First-principles data

[time-dependent LDA] VRu3B8 (Pmm2, orthorhombic): main peak of electron energy loss by TDDFT = 26.2 eV
[r2SCAN] La13Sc11O36 (P-1, triclinic): formation energy = -3.79 eV/atom
[anisotropic Eliashberg theory in PBEsol] ZrNb3 (Fm-3m): superconducting temperature by anisotropic Eliashberg theory = 23.3 K; vs measured: Nb0.75Zr0.25 (β solid solution, Im-3m): superconducting temperature = 11.2 K (quenched, before annealing)
[r2SCAN+rVV10] Y2CI2 (P-3m1, trigonal): formation energy = -1.21 eV/atom
[r2SCAN] TiNb2Ge2 (Cmmm, orthorhombic): formation energy = -0.61 eV/atom
[PBEsol] Li6PbSi (P3m1, trigonal): net magnetic moment = 0.00 μB/atom
[r2SCAN+rVV10] CaPb2WO6 (R3, rhombohedral): density = 8.60 g/cm³, energy above competing phases = 32 meV/atom, cohesive energy = 5.61 eV/atom
[PBE] HfTiN (Cmmm, orthorhombic): net magnetic moment = 0.00 μB/atom
[HSE06, on the structure from r2SCAN] Ca2(O2)F2 (P-3m1, trigonal): electronic permittivity in HSE06 = 2.40
[HSE06] MgAgAs (F-43m, cubic): net magnetic moment = 0.00 μB/atom
[r2SCAN+rVV10] TlBiF4 (C2/m, monoclinic): calculated band gap = 3.80 eV
[PBEsol, at 300 K with vibrations] Ni3Si7P10 (C2, monoclinic): volume at 300 K with vibrations by PBEsol = 17.19 Å³ per atom